Simulation summary

Zr2TeSe [Imma]
functional: HSE12
mean density of states in a window of roughly ±0.4 eV centred on EF: 0.448 states/eV per atom

Hf3ZrH8 [I4/mmm]
functional: LDA
mean density of states in a window of roughly ±0.4 eV centred on EF: 0.191 states/eV per atom
formation energy referenced to the I4/mmm phases of ZrH2 and HfH2: -1.471 meV atom⁻¹